Simulation summary

Within DD-RSH-CAM, a Li-on-Sr substitution in SrMgP3O2N5 (space group No. 14) (remark: further charges may be stable) is found to have a charge-state transition level (0/-) referenced to the VBM of 1.38 eV and a charge-state transition level (0/-) under the CBM of 5.57 eV.